DFT results

the PtSe2/In2Te3 heterobilayer with polar α-In2Se3-type In2Te3 (2×2 over √3×√3 cells with 30° rotation, polar layer strained, change upon polarization switching from away from PtSe2 to toward PtSe2) was studied in HSE06 on r2SCAN+rVV10 geometries (remark: not checked against measurements), where its conduction-band offset shift Δ[E_c(PtSe2) − E_c(polar layer)] equals -1.057 eV and its change in the average electrostatic potential at the PtSe2 atoms relative to that at the polar-layer atoms equals 1.001 V.